Calculated properties

BaInGa2Ge (C2) by r²SCAN -> lattice constant a 6.809 Å, lattice constant b 10.59 Å, lattice constant c 4.774 Å
Ta₃Mo (Pmma, No. 51) by r2SCAN+SOC -> density of states within about 0.2 eV of the Fermi level 0.883 states/eV per atom
Hf2Si2TeS (P4mm) by LAK (remark: doubtful: it includes the strain energy of another functional's geometry) -> energy of mixing from HfSiS and HfSiTe in the P4/nmm structure 32.32 meV/atom
Y₈PTe₄Se₃ (R3̄m, No. 166), neutral interstitial helium atom (Heᵢ), 32-atom cell, from the pure elements by PBEsol -> defect formation energy 1.73 eV
KLiRhF₆ (P312, No. 149), neutral interstitial hydrogen atom (Hᵢ), 27-atom cell by r2SCAN+rVV10 -> net spin moment of the cell 2 μB, largest spin moment on one atom 0.673 μB
LaO₂(010) (C2/m, No. 12), 8.2 Å film by PET-OMAD-S+D3(BJ) (machine-learned potential) -> surface energy 0.93 J/m2
Mn4Ru4Rh4Si3Ge (P-43m) by r²SCAN (remark: doubtful: it includes the strain energy of another functional's geometry) -> energy of formation -0.60 eV/atom
YZn₂Ga, (101̄0)-cut slab, about 7 Å thick (on the ordered crystal's own axes) by WC -> calculated band gap 0.00 eV
Cs2TaSI5 (I4mm), Br substituting for S, 1 in 4 by BEEF-vdW -> net spin moment of the cell 0.906 μB, largest spin moment on one atom 0.611 μB
CaPtAl4 (Cmcm), (110) surface, 4.0 Å film by r²SCAN -> mean distance to the nearest neighbour 2.581 Å, distance between the film's outermost nuclei 2.995 Å, shortest distance between two atoms 2.458 Å
Ti₂ZnN MAX phase, lead atom occupying a titanium lattice site (Pb_Ti), 1 in 16 by optB88-vdW (remark: doubtful: it includes the strain energy of another functional's geometry) -> substitution energy 3.37 eV
Sc₃Ir₂Cu (Cmmm, No. 65), neutral interstitial helium atom (Heᵢ), 24-atom cell, from the pure elements by HSE06 (remark: doubtful: it includes the strain energy of another functional's geometry) -> defect formation energy 2.54 eV
La₄InTe₃ (I4/mmm, No. 139), zinc atom occupying an indium lattice site (Zn_In), 1 in 4 by r²SCAN -> density of states within about 0.4 eV of the Fermi level 0.508 states/eV per atom
Ta2W2O11 (R-3m), sheet, 2 layers by HSE06+D3(BJ) -> calculated smallest direct gap 4.349 eV
Mg₅ZnO₆ (P3̄m1, No. 164) by HSE06 -> calculated widest gap near the Fermi level 5.377 eV, calculated gap between filled and empty levels 5.377 eV
In₄Ga₂As₃Sb₃ (Pm, No. 6) by r²SCAN -> density of states within about 0.4 eV of the Fermi level 0.054 states/eV per atom